Computed values

With DFT-PBEsol, we obtain for the (100) surface of Mg3ZnAl in C2/m (10.4 Å film) a surface energy of 0.69 J/m².
Calculations on a (11-20)-oriented surface of SrAgP in P6_3/mmc, No. 194 (film thickness 8.7 Å) with HISS yield an ionization energy of 3.90 eV.
Calculations on a (001)-oriented surface of Zr2TiN2 in C2/m, No. 12 (film thickness 11.3 Å) with DFT-PBEsol yield a density of states within about 0.2 eV of the Fermi level of 0.569 states/eV per atom.
Calculations on ScRh6Ga5 in Cmmm with PET-OMat-S (machine-learned potential) yield a lowest optical phonon at the zone centre (negative if imaginary) of 89.82 cm⁻¹.